Simulation summary

Within HSE06, HgInAsSe (R3m) is found to have a calculated smallest direct band-gap energy Eg,dir of 0.20 eV.

Within HSE06, stannite-type Cu2ZnGeTe4 is found to have a calculated smallest direct band-gap energy Eg,dir of 0.50 eV and a bandgap calculated with spin–orbit coupling (SOC) of 0.17 eV.

Within HSE06, hexagonal YAlCO (P63mc, no. 186) is found to have a calculated smallest direct band-gap energy Eg,dir of 3.13 eV, a theoretical density of 4.50 g/cm^3 and an energy above the convex hull of competing phases of 27 meV per atom.

Sr3(AsO4)2 (R-3m) was studied in r2SCAN, where its calculated smallest direct band-gap energy Eg,dir equals 5.10 eV.

tetragonal Ba4Hf3O10 (I4/mmm, no. 139) was studied in r2SCAN, where its calculated smallest direct band-gap energy Eg,dir equals 4.27 eV.

Within HSE06, rhombohedral ordered AgIn0.5Ga0.5O2 (R-3m, no. 166) is found to have a calculated smallest direct band-gap energy Eg,dir of 2.74 eV.

monoclinic K2CdSnO4 (C2, no. 5) was studied in HSE06, where its calculated smallest direct band-gap energy Eg,dir equals 3.23 eV.

monoclinic Zn3In2Te6 (C2, no. 5) was studied in HSE06, where its calculated smallest direct band-gap energy Eg,dir equals 1.61 eV.

Within HSE06, monoclinic ordered Hf0.5Zr0.5O2 (P21/c, no. 14) is found to have a calculated smallest direct band-gap energy Eg,dir of 5.37 eV.

tetragonal BaAg2O2 (I41/amd, no. 141) was studied in r2SCAN, where its calculated smallest direct band-gap energy Eg,dir equals 2.17 eV.

tetragonal Ag2BeSiTe4 (I-42m, no. 121) was studied in HSE06, where its calculated smallest direct band-gap energy Eg,dir equals 0.96 eV, its theoretical density equals 5.61 g/cm^3 and its energy above the convex hull of competing phases equals 62 meV per atom.

AgCuZnSiTe4 (I-4) was studied in HSE06, where its calculated smallest direct band-gap energy Eg,dir equals 1.60 eV and its bandgap calculated with spin–orbit coupling (SOC) equals 1.39 eV.

Within HSE06, Ag2CdSnSe3S (Cm) is found to have a calculated smallest direct band-gap energy Eg,dir of 0.81 eV.

monoclinic BaHf(PO4)2 (C2/m, no. 12) was studied in r2SCAN, where its calculated smallest direct band-gap energy Eg,dir equals 5.70 eV.

trigonal AlGeSe3 (P-31m, no. 162) was studied in HSE06, where its calculated smallest direct band-gap energy Eg,dir equals 2.52 eV.

Cu2InGaS4 (I-4) was studied in r2SCANh, where its calculated smallest direct band-gap energy Eg,dir equals 1.55 eV, its bandgap calculated with spin–orbit coupling (SOC) equals 1.53 eV, its theoretical density equals 4.60 g/cm^3 and its energy above the convex hull of competing phases equals 3 meV per atom.

Within r2SCANh, dolomite-type BaTi(BO3)2 is found to have a calculated smallest direct band-gap energy Eg,dir of 3.91 eV, a bandgap calculated with spin–orbit coupling (SOC) of 3.89 eV, a theoretical density of 4.20 g/cm^3 and an energy above the convex hull of competing phases of -6 meV per atom.

Measurements on CuAlS2 (I-42d) find a band gap of 3.49 eV (chalcopyrite, direct) and a density of 3.47 g/cm³ (chalcopyrite). chalcopyrite CuAlS2 was studied in HSEsol, where its calculated smallest direct band-gap energy Eg,dir equals 3.07 eV, its theoretical density equals 3.54 g/cm^3 and its energy above the convex hull of competing phases equals -78 meV per atom.

YInTe2 (R-3m) was studied in HSE06, where its calculated smallest direct band-gap energy Eg,dir equals 1.44 eV, its theoretical density equals 5.57 g/cm^3 and its energy above the convex hull of competing phases equals 16 meV per atom.

Within HSE06, tetragonal TbSF (P4/nmm, no. 129) (remark: 4f levels left out) is found to have a calculated smallest direct band-gap energy Eg,dir of 2.17 eV and a bandgap calculated with spin–orbit coupling (SOC) of 2.09 eV.

Within r2SCAN+rVV10, monoclinic Li5YS4 (C2/m, no. 12) is found to have a calculated smallest direct band-gap energy Eg,dir of 2.85 eV.

As measured, Zn2TiO4 (cubic inverse spinel, Fd-3m) has an optical gap of 3.44 eV (direct Tauc plot, phase assigned within multiphase powder, diffuse reflectance Tauc plot). orthorhombic Zn2TiO4 (Imma, no. 74) was studied in HSE06, where its calculated smallest direct band-gap energy Eg,dir equals 3.40 eV.

Within HSE06, Ca2HfO4 (Pbam) is found to have a calculated smallest direct band-gap energy Eg,dir of 5.47 eV and a bandgap calculated with spin–orbit coupling (SOC) of 5.46 eV.

monoclinic Bi2WO6 (C2/m, no. 12) was studied in HSE06, where its calculated smallest direct band-gap energy Eg,dir equals 3.40 eV.